Simulation summary

## a-Fe$_{59}$Co$_{23}$B$_{12}$Al$_{6}$
r2SCAN results
remark: a learned potential made the glass
dens.: 7.410 g/cc
average CN: 12.33
mean bond length: 2.509 Å
formation energy per atom (E$_{form}$): 0.015 eV/atom

## melt-quenched amorphous HfO$_{2}$-Al$_{2}$O$_{3}$-TiO$_{2}$ (24.2 mol% Al$_{2}$O$_{3}$ and 9.9 mol% TiO$_{2}$, balance HfO$_{2}$)
r2SCAN+rVV10 results
remark: a learned potential made the glass
dens.: 7.095 g/cc
Young's modulus: 156.416 GPa
average cation coordination: 5.767
mean bond length: 2.004 Å
formation energy per atom (E$_{form}$): -3.498 eV/atom

## melt-quenched amorphous As$_{45}$Se$_{35}$Ge$_{20}$
r2SCAN+rVV10 results
remark: a learned potential made the glass
mass density ρ$_{m}$: 4.62 g/cc

## melt-quenched amorphous Hf$_{0.69}$Sr$_{0.2}$Zr$_{0.11}$O$_{x}$N$_{y}$ (N/(N+O) = 0.17)
r2SCAN+rVV10 results
remark: a learned potential made the glass
dens.: 8.073 g/cc
Young's modulus: 121.333 GPa
average cation coordination: 6.163
mean bond length: 2.221 Å
formation energy per atom (E$_{form}$): -3.298 eV/atom

## melt-quenched amorphous Ge$_{41}$Se$_{34}$As$_{25}$
r2SCAN+rVV10 results
remark: a learned potential made the glass
mass density ρ$_{m}$: 4.86 g/cc

## melt-quenched amorphous Te$_{66}$Sb$_{25}$Se$_{9}$
a learned potential results
dens.: 5.944 g/cc
atomic number density ρ$_{0}$: 29.398 atoms/nm³
mean coordination number (MCN): 2.977

## melt-quenched amorphous HfO$_{2}$-Al$_{2}$O$_{3}$-ZrO$_{2}$ (15.6 mol% Al$_{2}$O$_{3}$ and 12.7 mol% ZrO$_{2}$, balance HfO$_{2}$)
r2SCAN+rVV10 results
remark: a learned potential made the glass
mass density ρ$_{m}$: 7.84 g/cc

## melt-quenched amorphous Al$_{2}$O$_{3}$-SiO$_{2}$-La$_{2}$O$_{3}$ (44 mol% Al$_{2}$O$_{3}$ and 5.2 mol% La$_{2}$O$_{3}$, balance SiO$_{2}$)
a learned potential results
dens.: 2.946 g/cc
atomic number density ρ$_{0}$: 76.507 atoms/nm³
mean coordination of the cations: 4.430

## amorphous Ge20As16Ga15Se28.4S20.6
a learned potential results
dens.: 4.221 g/cc
atomic number density ρ$_{0}$: 38.504 atoms/nm³
mean coordination number (MCN): 2.993

## amorphous Zr62Si38
r2SCAN results
remark: a learned potential made the glass
mass density ρ$_{m}$: 5.69 g/cc

## melt-quenched amorphous Y$_{2}$O$_{3}$-doped SiO$_{2}$ (23.5 mol% Y$_{2}$O$_{3}$)
r2SCAN+rVV10 results
remark: a learned potential made the glass
dens.: 3.533 g/cc
Young's modulus: 82.540 GPa
average cation coordination: 4.955
mean bond length: 1.970 Å
formation energy per atom (E$_{form}$): -3.308 eV/atom

## melt-quenched amorphous Al$_{2}$O$_{3}$-SiO$_{2}$-TiO$_{2}$ (38.3 mol% SiO$_{2}$ and 19.9 mol% TiO$_{2}$, balance Al$_{2}$O$_{3}$)
r2SCAN+rVV10 results
remark: a learned potential made the glass
dens.: 2.945 g/cc
Young's modulus: 111.195 GPa
average cation coordination: 4.462
mean bond length: 1.780 Å
formation energy per atom (E$_{form}$): -3.117 eV/atom

## melt-quenched amorphous Si$_{0.67}$La$_{0.19}$Al$_{0.14}$O$_{x}$N$_{y}$ (N/(N+O) = 0.3)
r2SCAN+rVV10 results
remark: a learned potential made the glass
mass density ρ$_{m}$: 3.66 g/cc

## amorphous Al86Zr14 oxide
r2SCAN+rVV10 results
remark: a learned potential made the glass
dens.: 3.647 g/cc
Young's modulus: 156.427 GPa
average cation coordination: 4.937
mean bond length: 1.875 Å
formation energy per atom (E$_{form}$): -3.298 eV/atom

## amorphous Ge23As7Se39S31
r2SCAN+rVV10 results
remark: a learned potential made the glass
mass density ρ$_{m}$: 3.55 g/cc

## melt-quenched amorphous S$_{50}$Te$_{37}$Sb$_{8}$Ge$_{5}$
r2SCAN+rVV10 results
remark: a learned potential made the glass
mass density ρ$_{m}$: 4.20 g/cc

## a-Co$_{65}$Fe$_{15}$B$_{13}$Ta$_{7}$
r2SCAN results
remark: a learned potential made the glass
mass density ρ$_{m}$: 9.35 g/cc

## amorphous In51Si27Ge22 oxide
r2SCAN+rVV10 results
remark: a learned potential made the glass
mass density ρ$_{m}$: 5.08 g/cc

## amorphous Al60La40 oxynitride with 44% N
r2SCAN+rVV10 results
remark: a learned potential made the glass
mass density ρ$_{m}$: 4.72 g/cc

## amorphous Ta63La21Hf16 oxide
r2SCAN+rVV10 results
remark: a learned potential made the glass
dens.: 7.674 g/cc
Young's modulus: 93.013 GPa
average cation coordination: 6.226
mean bond length: 2.125 Å
formation energy per atom (E$_{form}$): -3.307 eV/atom

## melt-quenched amorphous P$_{2}$O$_{5}$/MgO-doped SiO$_{2}$ (9.3 mol% P$_{2}$O$_{5}$ and 8.7 mol% MgO)
r2SCAN+rVV10 results
remark: a learned potential made the glass
dens.: 2.257 g/cc
Young's modulus: 59.055 GPa
average cation coordination: 4.025
mean bond length: 1.637 Å
formation energy per atom (E$_{form}$): -2.833 eV/atom

## amorphous Si69Sr31 oxynitride with 31% N
a learned potential results
dens.: 3.282 g/cc
atomic number density ρ$_{0}$: 70.502 atoms/nm³
mean coordination of the cations: 4.921

## melt-quenched amorphous Si$_{0.77}$Al$_{0.23}$O$_{x}$N$_{y}$ (N/(N+O) = 0.4)
a learned potential results
dens.: 2.715 g/cc
atomic number density ρ$_{0}$: 81.296 atoms/nm³
mean coordination of the cations: 4.042

## melt-quenched amorphous SiO$_{2}$-La$_{2}$O$_{3}$-Sc$_{2}$O$_{3}$-Ta$_{2}$O$_{5}$ (23.5 mol% La$_{2}$O$_{3}$, 16.2 mol% Sc$_{2}$O$_{3}$ and 7.4 mol% Ta$_{2}$O$_{5}$, balance SiO$_{2}$)
a learned potential results
dens.: 4.739 g/cc
atomic number density ρ$_{0}$: 71.455 atoms/nm³
mean coordination of the cations: 5.701